Computed values

r2SCAN run on PdSi (Pnma), MnP-type structure, axes b < a < c, in tension along [010], other stresses relaxed finished: elastic modulus E in the small-strain limit = 83 GPa
r2SCAN run on initially bare cubic TaN(100), then modified (N replaced by O: 7.8 per nm²), recoil ejection of O from the surface, kick along the outward normal to the O atom, which has 2 O-Ta bonds to the surface and is outermost, 0.77 nm² cell at 0 K finished: ⟨d(O-Ta)⟩ to the surface before the kick = 1.94 Å, Bader charge on the kicked O atom before the kick = -1.12 e, average net atomic charge (Bader) per Ta atom bonded to it before the recoil is applied = 2.66 e
transition-state theory on r²SCAN+rVV10 run on Al2SiO5 in non-crystalline form, one Ne atom, at one cell's bottleneck, in a ring of 3 Al, 3 Si and 6 O atoms, centred 1.65 Å from the nearest atom of the undisturbed glass, closest contact Ne to O 2.29 Å (remark: not checked against measurements; a learned potential made the glass; bonds of the glass change; uncertain by an order of magnitude or more; a real film may be far more permeable) finished: log10(P in mol/m/s/Pa) for the given cell, dilute-gas regime, 25 °C = -31.3, log10(P in mol/m/s/Pa) for the given cell, dilute-gas regime, 200 °C = -24.9, log10(P in mol/m/s/Pa) for the given cell, dilute-gas regime, 400 °C = -21.6, log10(P in mol/m/s/Pa) for the given cell, dilute-gas regime, 900 °C = -18.3
r2SCAN run on antipolar orthorhombic (Pbca) ZrO2 with La on 12.5% of the cation sites and compensating vacancies on 3.12% of the O sites, clamped to the polar phase's (001) plane at +2% biaxial strain, in its own lowest orientation, one quasi-random Zr28La4O62 cell (remark: not checked against measurements) finished: calculated E_g (counting any defect levels) = 4.17 eV
r2SCAN run on am-Ga2O3, Ga atom (bonded to 5 O; 2.37 Å from the defect) at interstitial H (charge -1; as a hydroxyl; nearest metals Ga at 2.4 Å, Ga at 2.5 Å, Ga at 2.7 Å, Ga at 3.3 Å and Ga at 3.3 Å) (remark: such values missed their lab check; a learned potential made the glass; metals trap two of the electrons; includes a lasting rearrangement of the glass) finished: NQCC C_Q for Ga-71 = 28.5 MHz, quadrupole asymmetry parameter η = 0.82
PBEsol at r²SCAN's lattice run on zinc-blende InP (F-43m), O on P's site next to O on P's site, charge +2, C2v symmetry, local vibrational mode: the highest of 6, shared by the defect's O and O (remark: the structure may be metastable in r2SCAN) finished: harmonic frequency calculated in the 64-atom host supercell with one k-point = 405 cm⁻¹
r²SCAN+rVV10 run on Cl-terminated Si(111) (one Cl per top-layer Si atom), surface Cl atom (bonded to C of the adsorbate; 0.8 Å above the adsorbate-free surface's top heavy atom) beside reacted CF2 (turned into CClF2 (with Cl from the slab, on Si)), surface concentration Γ = 0.87 nm⁻² (remark: other products may be lower) finished: Cl–C bond length to the adsorbate = 1.76 Å
r2SCAN run on W on the Co site at the CSL interface between Si-terminated CoSi2(111) and Ta-terminated TaN(0001) in the WC structure, A = 0.86 nm² per solute, coincidence lattice of 7:12 surface meshes, azimuthal rotation 10.9°, TaN strained by -2.2% and -2.2% (remark: not checked against measurements; an idealized interface, with no sites tried inside the TaN; the conductor would break within itself first) finished: free-surface segregation energy from its most stable form, off the lattice sites beside an empty Co site, in bulk CoSi2 (negative if bound) (solute on the CoSi2 fracture surface) = -0.81 eV
r²SCAN ΔSCF run on zinc blende ZnS (F-43m), substitutional silver impurity at the zinc site next to a sulfur-site vacancy (Ag_Zn–V_S), charge -1, atom: Zn with 3 S at 2.40 Å and 1 Ag at 2.66 Å, 2.0 Å from the defect (remark: such values missed their lab check, which had only other elements) finished: Zn 2p binding energy shift with respect to the pristine bulk = -0.34 eV, initial-state contribution to the Zn 2p core-level shift relative to the perfect crystal = -0.22 eV, ΔE_B(Zn 2p) due to final-state effects (vs. the pristine host) = -0.12 eV
r²SCAN ΔSCF on r²SCAN+rVV10 geometries run on bare Pt(111), Cl atom (in ClH2Si; bonded to Si, and to Pt of the surface) of the adsorbed product of the step SiH2Cl2 → SiH2Cl* + Cl*, coverage 0.94 per nm² (remark: its lab check passed, but had no case like this; the program warned about the relaxation's electronic state; the product may have lower forms) finished: Cl 2p3/2 core-level binding energy (CLBE, Fermi-level reference, aligned to one measured peak) = 198.63 eV
r²SCAN+rVV10 run on MFM capacitor at V = 0 (film: Pca21 Hf0.5Zr0.5O2 (001), both electrodes: IrO2 (100) with O termination), 8 cation planes thick, ordered alloy, rutile IrO2 strained to fit the film, abrupt single-domain model, polarization counted from cubic fluorite, with 1/2 O removed for each outermost cation at its top interface, polarized away from the top interface, planes counted from the interface that the polarization points away from (remark: not checked against measurements) finished: polar cation–anion off-centring along the film normal in cation layer 2 = 0.29 Å, polar cation–anion off-centring along the film normal in cation layer 3 = 0.24 Å, polar cation–anion off-centring along the film normal in cation layer 4 = 0.25 Å, polar cation–anion off-centring along the film normal in cation layer 5 = 0.25 Å, polar cation–anion off-centring along the film normal in cation layer 6 = 0.24 Å, polar cation–anion off-centring along the film normal in cation layer 7 = 0.23 Å
r²SCAN-D4/SMD//B3LYP-D4 run on aqueous-phase reaction of H2O with Ge(OH)F2-GeH3 (Ge cluster model) that breaks the Ge-Ge bond, 3 additional explicit water molecules, pure water, associative mechanism (remark: this method missed its lab check) finished: ΔG(separated reactants → reactant complex) at 25 °C = 16.8 kJ/mol, ΔG_TS1 referenced to the separate reactants (Ge–O bond making and H transfer, T = 25 °C) = 44.9 kJ/mol, relative free energy ΔG of the adduct IM1 at 25 °C (separated reactants taken as zero) = 17.1 kJ/mol, G(TS2) − G(separated reactants) for the Ge–Ge bond-breaking step at 25 °C = 162.0 kJ/mol, ΔG of the second intermediate vs. separated reactants (bond broken, new group bound to the center, 25 °C) = 154.8 kJ/mol, relative Gibbs energy of the post-reaction complex (25 °C, separated reactants as zero) = 16.0 kJ/mol